First-principles data

Within DD-PBE0 on HSE06 geometries, a defect pair of nitrogen substituting for oxygen and an interstitial hydrogen atom in bixbyite In₂O₃ (charge +1, spin 1/2, about C1 symmetry, nucleus: In with 5 O at 2.09 to 2.20 Å and 1 N at 2.55 Å, 2.55 Å from the atom with the most spin) (remark: this charge is never the stable one; the isotropic part lacks core polarization) is found to have a ¹¹⁵In isotropic hyperfine constant of -193 MHz and a b(¹¹⁵In) (A∥ = a + 2b) of 11.6 MHz.
Ir on Ga's site in InGaZnO4 [P2/m] (Ga and Zn ordered in rows, charge +3, spin 1/2, about Cs symmetry, nucleus: In with 6 O at 2.15 to 2.33 Å, 3.73 Å from the atom with the most spin) was studied in PBEsol on HSE06 geometries (remark: the isotropic part lacks core polarization), where its ¹¹⁵In isotropic hyperfine constant equals -9.53 MHz and its b(¹¹⁵In) (A∥ = a + 2b) equals -0.12 MHz.